DFT results

Within DFT (r2SCAN), an In atom (bonded to 5 O at 2.11 to 2.23 Å) in In-Ga-Zn oxide (amorphous, 10:1:1 metal atomic ratio) (undefected host, quenched structure no. 7) (remark: such values missed their lab check, which had only other elements; a learned potential made the glass) is found to have a ¹¹⁵In NQCC (C_Q) of 324 MHz and an asymmetry parameter η of the electric field gradient tensor of 0.36.
Within HSE06 on r²SCAN geometries, an In atom (bonded to 4 O; to 5 O without the defect; 2.51 Å from the defect) at an O vacancy (charge +2; the missing O was bonded to 1 In and 2 Ga; nearest metals Ga at 2.4 Å, In at 2.5 Å, Ga at 2.5 Å, In at 3.1 Å and Ga at 3.6 Å) in amorphous In-Ga oxide (In:Ga = 1:2) (remark: such values missed their lab check, which had only other elements; a learned potential made the glass; includes a lasting rearrangement of the glass) is found to have a ¹¹⁵In NQCC (C_Q) of -386 MHz.
Within HSE06 on r²SCAN geometries, an In atom (bonded to 6 O; 3.39 Å from the defect) at an O vacancy (charge +2; the missing O was bonded to 3 In; nearest metals In at 2.2 Å, In at 2.3 Å, In at 2.5 Å, In at 3.4 Å and In at 3.4 Å) in amorphous In-Ga-O with In:Ga = 2:1 (remark: such values missed their lab check, which had only other elements; a learned potential made the glass) is found to have a ¹¹⁵In NQCC (C_Q) of 208 MHz.
An In atom (bonded to 6 O; 3.67 Å from the defect) at interstitial H (charge +1; as a hydroxyl; nearest metals Zn at 2.4 Å, In at 2.6 Å, Zn at 2.7 Å, In at 2.7 Å and In at 2.8 Å) in amorphous In-Zn oxide (In:Zn = 5:1) was studied in DFT (r2SCAN) (remark: such values missed their lab check, which had only other elements; a learned potential made the glass; the sign means little, as η is near 1), where its ¹¹⁵In NQCC (C_Q) equals 120 MHz and its asymmetry parameter η of the electric field gradient tensor equals 0.91.
An In atom (bonded to 5 O; 3.92 Å from the defect) at an O vacancy holding one H (charge -1; as H on metal; the missing O was bonded to 1 In and 2 Ga; nearest metals Ga at 1.7 Å, Ga at 1.8 Å, In at 2.4 Å, Zn at 2.8 Å and Zn at 3.2 Å) in InGaZnO<sub>4</sub> in the amorphous phase was studied in HSE06 on r²SCAN geometries (remark: such values missed their lab check, which had only other elements; a learned potential made the glass; metals trap two of the electrons, and in HSE06 such forms are almost never as stable as charge +1), where its ¹¹⁵In NQCC (C_Q) equals 289 MHz.
Within LAK on r²SCAN geometries, an In atom (bonded to 6 O; 3.37 Å from the defect) at an O vacancy (charge +2; the missing O was bonded to 3 In and 1 Zn; nearest metals In at 2.0 Å, Zn at 2.4 Å, In at 2.5 Å, In at 2.6 Å and Zn at 3.2 Å) in amorphous In-Zn-O with In:Zn = 2:1 (remark: such values missed their lab check, which had only other elements; a learned potential made the glass) is found to have a ¹¹⁵In NQCC (C_Q) of -133 MHz.
Within LAK on r²SCAN geometries, an In atom (bonded to 5 O; 3.87 Å from the defect) at interstitial H (charge -1; as H on metal; nearest metals In at 1.9 Å, In at 2.0 Å, Zn at 2.7 Å, Ga at 2.9 Å and In at 3.4 Å) in amorphous In-Ga-Zn oxide (In:Ga:Zn = 3:1:1) (remark: such values missed their lab check, which had only other elements; a learned potential made the glass; usually not the lowest form at this charge) is found to have a ¹¹⁵In NQCC (C_Q) of 248 MHz.
Within LAK on r²SCAN geometries, an In atom (bonded to 5 O; to 6 O without the defect; 2.38 Å from the defect) at an O vacancy holding one H (charge -1; as H on metal; the missing O was bonded to 1 In, 1 Ga and 2 Zn; nearest metals Ga at 1.8 Å, Zn at 1.8 Å, In at 2.4 Å, Zn at 2.4 Å and Ga at 2.6 Å) in In-Ga-Zn oxide (amorphous, 3:2:1 metal atomic ratio) (remark: such values missed their lab check, which had only other elements; a learned potential made the glass; it may ionize in a larger cell; metals trap two of the electrons, and in HSE06 such forms are almost never as stable as charge +1) is found to have a ¹¹⁵In NQCC (C_Q) of -142 MHz.
Within LAK on r²SCAN geometries, an In atom (bonded to 5 O; to 6 O without the defect; 1.97 Å from the defect) at an O vacancy (charge +2; the missing O was bonded to 1 In and 2 Ga; nearest metals In at 2.0 Å, Ga at 2.3 Å, Ga at 2.5 Å, Ga at 3.5 Å and Ga at 3.7 Å) in In-Ga-Zn oxide (amorphous, 2:3:1 metal atomic ratio) (remark: such values missed their lab check, which had only other elements; a learned potential made the glass; includes a lasting rearrangement of the glass) is found to have a ¹¹⁵In NQCC (C_Q) of 160 MHz.
An In atom (with a share of the trapped electrons; neighbours O at 2.11, 2.12 and 2.20 Å; nearest metal Zn at 3.06 Å; 1.71 Å from the defect) at an O vacancy with one H 2.7 Å away (charge -1; as H on metal; the missing O was bonded to 2 In and 2 Zn; the metals nearest to the vacant site are In at 1.7 Å, Zn at 1.9 Å, In at 2.0 Å, Zn at 2.7 Å and Ga at 3.6 Å) in In-Ga-Zn oxide (amorphous, 5:1:6 metal atomic ratio) was studied in LAK on r²SCAN geometries (remark: such values missed their lab check, which had only other elements; a learned potential made the glass; it may ionize in a larger cell; metals trap two of the electrons, and in HSE06 such forms are almost never as stable as charge +1), where its ¹¹⁵In NQCC (C_Q) equals -349 MHz and its asymmetry parameter η of the electric field gradient tensor equals 0.35.
An In atom (bonded to 5 O; 3.27 Å from the defect) at interstitial H (charge -1; as H on metal; nearest metals Zn at 1.6 Å, In at 2.2 Å, Zn at 2.4 Å, Zn at 3.1 Å and In at 3.3 Å) in amorphous In-Zn-O with In:Zn = 1:2 was studied in DFT (r2SCAN) (remark: such values missed their lab check, which had only other elements; a learned potential made the glass; usually not the lowest form at this charge; the sign means little, as η is near 1), where its ¹¹⁵In NQCC (C_Q) equals 210 MHz and its asymmetry parameter η of the electric field gradient tensor equals 0.91.
An In atom (with a share of the trapped electrons; neighbours O at 2.23, 2.25, 2.32 and 2.40 Å; nearest metal Zn at 2.98 Å; 1.75 Å from the defect) at an O vacancy holding one H (charge -1; as H on metal; the missing O was bonded to 2 In and 2 Zn; nearest metals Zn at 1.5 Å, In at 1.7 Å, Zn at 2.1 Å, In at 2.5 Å and In at 3.5 Å) in In-Ga-Zn oxide (amorphous, 2:1:3 metal atomic ratio) was studied in DFT (r2SCAN) (remark: such values missed their lab check, which had only other elements; a learned potential made the glass; it may ionize in a larger cell; metals trap two of the electrons, and in HSE06 such forms are almost never as stable as charge +1), where its ¹¹⁵In NQCC (C_Q) equals -185 MHz and its asymmetry parameter η of the electric field gradient tensor equals 0.25.
Within HSE06 on r²SCAN geometries, an In atom (bonded to 5 O at 2.10 to 2.20 Å) in amorphous In-Zn-O with In:Zn = 1:3 (undefected host, quenched structure no. 6) (remark: such values missed their lab check, which had only other elements; a learned potential made the glass) is found to have a ¹¹⁵In NQCC (C_Q) of -125 MHz.
An In atom (bonded to 5 O; to 6 O without the defect; 2.17 Å from the defect) at an O vacancy holding one H (charge +1; as H on metal; the missing O was bonded to 3 In; nearest metals In at 2.1 Å, In at 2.2 Å, In at 2.3 Å, In at 3.1 Å and In at 3.2 Å) in In<sub>2</sub>O<sub>3</sub> in the amorphous phase was studied in DFT (r2SCAN) (remark: such values missed their lab check, which had only other elements; a learned potential made the glass), where its ¹¹⁵In NQCC (C_Q) equals -239 MHz and its asymmetry parameter η of the electric field gradient tensor equals 0.39.
An In atom (bonded to 5 O; 2.71 Å from the defect) at interstitial H (charge -1; as a hydroxyl; nearest metals Ga at 2.5 Å, In at 2.5 Å, In at 2.7 Å, In at 2.7 Å and In at 2.8 Å) in amorphous In-Ga-O with In:Ga = 1:1 was studied in DFT (r2SCAN) (remark: such values missed their lab check, which had only other elements; a learned potential made the glass; it may ionize in a larger cell; metals trap two of the electrons, and in HSE06 such forms are almost never as stable as charge +1; includes a lasting rearrangement of the glass), where its ¹¹⁵In NQCC (C_Q) equals 178 MHz and its asymmetry parameter η of the electric field gradient tensor equals 0.24.
An In atom (bonded to 5 O; 2.92 Å from the defect) at an O vacancy holding two H (charge +2; as one H on metal and a hydroxyl; the missing O was bonded to 3 In and 1 Ga; nearest metals In at 2.1 Å, Ga at 2.2 Å, In at 2.2 Å, In at 2.5 Å and In at 3.4 Å) in amorphous In-Ga oxide (In:Ga = 3:1) was studied in LAK on r²SCAN geometries (remark: such values missed their lab check, which had only other elements; a learned potential made the glass), where its ¹¹⁵In NQCC (C_Q) equals 197 MHz.
Within DFT (r2SCAN), an In atom (bonded to 5 O at 2.11 to 2.20 Å) in amorphous In-Ga-O with In:Ga = 1:5 (undefected host, quenched structure no. 7) (remark: such values missed their lab check, which had only other elements; a learned potential made the glass) is found to have a ¹¹⁵In NQCC (C_Q) of 136 MHz and an asymmetry parameter η of the electric field gradient tensor of 0.40.
Within DFT (r2SCAN), an In atom (bonded to 5 O at 2.05 to 2.39 Å) in In-Ga-Zn oxide (amorphous, 1:4:1 metal atomic ratio) (undefected host, quenched structure no. 8) (remark: such values missed their lab check, which had only other elements; a learned potential made the glass) is found to have a ¹¹⁵In NQCC (C_Q) of -197 MHz and an asymmetry parameter η of the electric field gradient tensor of 0.47.
Within DFT (r2SCAN), an In atom (bonded to 6 O; 2.90 Å from the defect) at an O vacancy with one H 3.5 Å away (charge -1; as H on metal; the missing O was bonded to 2 In and 1 Ga; the metals nearest to the vacant site are In at 1.7 Å, In at 1.8 Å, In at 2.1 Å, In at 3.0 Å and In at 3.6 Å) in In-Ga-Zn oxide (amorphous, 4:1:1 metal atomic ratio) (remark: such values missed their lab check, which had only other elements; a learned potential made the glass; it may ionize in a larger cell; metals trap two of the electrons, and in HSE06 such forms are almost never as stable as charge +1; the sign means little, as η is near 1) is found to have a ¹¹⁵In NQCC (C_Q) of 135 MHz and an asymmetry parameter η of the electric field gradient tensor of 0.92.
An In atom (bonded to 4 O at 2.01 to 2.15 Å) in amorphous In-Zn oxide (In:Zn = 1:1) (defect-free, quenched sample 7) was studied in DFT (r2SCAN) (remark: such values missed their lab check, which had only other elements; a learned potential made the glass), where its ¹¹⁵In NQCC (C_Q) equals 289 MHz and its asymmetry parameter η of the electric field gradient tensor equals 0.30.
An In atom (bonded to 5 O; 3.58 Å from the defect) at an O vacancy (charge +2; the missing O was bonded to 4 Zn; nearest metals Zn at 1.9 Å, Zn at 2.2 Å, Zn at 2.5 Å, Zn at 2.5 Å and Zn at 3.3 Å) in amorphous In-Zn-O with In:Zn = 1:5 was studied in HSE06 on r²SCAN geometries (remark: such values missed their lab check, which had only other elements; a learned potential made the glass), where its ¹¹⁵In NQCC (C_Q) equals -177 MHz.